atomic nitrogen adsorbed on the clean (0001) facet of Co, at an adsorbate coverage of 1.19 per square nanometre
functional: rev-vdW-DF2
min. d(N–Co), adsorbate N to surface Co: 1.76 Å